La2Pt3Pd3 (P-4m2), -1% (100) biaxial strain
functional: DFT-LDA
strain energy: 2.135 meV atom⁻¹
average in-plane stress (σ_xx + σ_yy)/2 (tensile > 0): -1.993 GPa

Ca2Mg2OF6 (Pmmn), +2% (001) biaxial strain
functional: GGA-PBEsol
strain energy: 3.953 meV atom⁻¹
average in-plane stress (σ_xx + σ_yy)/2 (tensile > 0): 2.944 GPa

MoSeTe (R3m), (0001) in-plane biaxial strain of +2.4%, no out-of-plane cell relaxation
functional: optB86b-vdW
strain energy: 14.42 meV atom⁻¹
average in-plane stress (σ_xx + σ_yy)/2 (tensile > 0): 4.063 GPa

HfMoSi2C4 (P3m1), (0001) in-plane biaxial strain of -3%, no out-of-plane cell relaxation
functional: r2SCAN meta-GGA
strain energy: 34.57 meV atom⁻¹
average in-plane stress (σ_xx + σ_yy)/2 (tensile > 0): -15.86 GPa

bct Sn (I4/mmm), +2.4% (110) biaxial strain
functional: GGA-PBEsol
remark: doubtful
strain energy: 5.638 meV atom⁻¹

SnHgSeTe (Pm), +0.8% biaxial strain in the (100) plane
functional: rVV10
strain energy: 0.536 meV atom⁻¹
average in-plane stress (σ_xx + σ_yy)/2 (tensile > 0): 0.367 GPa

Mg2Cd2Zn3O7 (R3m), +1.2% (0001) biaxial strain
functional: SevenNet-0 (machine-learned potential)
strain energy: 2.171 meV atom⁻¹
average in-plane stress (σ_xx + σ_yy)/2 (tensile > 0): 2.106 GPa

Cu2InGaO4 (C2/m), -1% uniaxial strain along [001]
functional: r2SCAN meta-GGA
strain energy: 0.705 meV atom⁻¹
axial stress under uniaxial loading (tensile positive): -1.840 GPa

SiCO4 (P2), -3.6% biaxial strain in the (010) plane
functional: CHGNet 0.3.0 (machine-learned potential)
strain energy: 16.82 meV atom⁻¹
average in-plane stress (σ_xx + σ_yy)/2 (tensile > 0): -7.718 GPa

Mg2TiGeO6 (R3), +3.6% biaxial strain in the (0001) plane
functional: rigid-ion Morse (force field)
strain energy: 33.69 meV atom⁻¹
average in-plane stress (σ_xx + σ_yy)/2 (tensile > 0): 13.96 GPa

HgCd3S2Se2 (P3m1), +3% biaxial strain in the (0001) plane
functional: r2SCAN meta-GGA
strain energy: 12.61 meV atom⁻¹
average in-plane stress (σ_xx + σ_yy)/2 (tensile > 0): 2.524 GPa

TiW3 (P2/m), +1.5% uniaxial strain along [001]
functional: PET-MAD-S 1.6 (machine-learned potential)
strain energy: 2.674 meV atom⁻¹
axial stress under uniaxial loading (tensile positive): 3.593 GPa

anti-litharge CuI, -1% uniaxial strain parallel to [110]
functional: PET-OMAD-S+D3(BJ) (machine-learned potential)
strain energy: 0.139 meV atom⁻¹
axial stress under uniaxial loading (tensile positive): -0.194 GPa

In2Ga2Se3Te (Cm), +3% biaxial strain in the (100) plane
functional: PET-OMAD-S+D3(BJ) (machine-learned potential)
strain energy: 12.63 meV atom⁻¹
average in-plane stress (σ_xx + σ_yy)/2 (tensile > 0): 2.453 GPa

ordered Hf0.75Zr0.25O2 (Amm2), (001) in-plane biaxial strain of +1.5%, no out-of-plane cell relaxation
functional: GGA-PBE
strain energy: 8.430 meV atom⁻¹
average in-plane stress (σ_xx + σ_yy)/2 (tensile > 0): 8.185 GPa

α-Si3N4 (P31c), -1.5% uniaxial strain parallel to [0001]
functional: GFN1-xTB (tight binding)
strain energy: 2.160 meV atom⁻¹
axial stress under uniaxial loading (tensile positive): -4.121 GPa

MnP-type PdSi, +3% (010) biaxial strain
functional: PET-OMat-S (machine-learned potential)
strain energy: 8.120 meV atom⁻¹
average in-plane stress (σ_xx + σ_yy)/2 (tensile > 0): 2.527 GPa

Fe4AsPCl2 (P4mm), +3% biaxial strain in the (001) plane
functional: PBE+D3(BJ)
remark: doubtful
strain energy: 13.60 meV atom⁻¹

naumannite (Ag2Se), (001) in-plane biaxial strain of +1.5%, no out-of-plane cell relaxation
functional: PET-MAD-S 1.6 (machine-learned potential)
strain energy: 4.163 meV atom⁻¹
average in-plane stress (σ_xx + σ_yy)/2 (tensile > 0): 2.133 GPa

In5GaAsP2Sb3 (Pm), applied [010]–[001] shear of +5.4%
functional: GGA-PBE
strain energy: 5.692 meV atom⁻¹
shear stress: 1.107 GPa

GeSi2O6 (C222), +1.6% uniaxial strain parallel to [001]
functional: PET-OMat-S (machine-learned potential)
strain energy: 0.988 meV atom⁻¹
axial stress under uniaxial loading (tensile positive): 1.332 GPa

Ba2FeTaO6 (P4/mmm), +1.2% uniaxial strain parallel to [100]
functional: MACE-MPA-0 (machine-learned potential)
remark: not the ground state
strain energy: 1.273 meV atom⁻¹
axial stress under uniaxial loading (tensile positive): 2.398 GPa

TaNb2CN2 (P3m1), +0.5% (0001) biaxial strain
functional: MACE-MPA-0 (machine-learned potential)
strain energy: 1.168 meV atom⁻¹
average in-plane stress (σ_xx + σ_yy)/2 (tensile > 0): 3.330 GPa

Mg2GaVP4 (I-4), (100) in-plane biaxial strain of +2%, no out-of-plane cell relaxation
functional: r2SCAN+D3(BJ)-ATM
strain energy: 8.032 meV atom⁻¹
average in-plane stress (σ_xx + σ_yy)/2 (tensile > 0): 2.844 GPa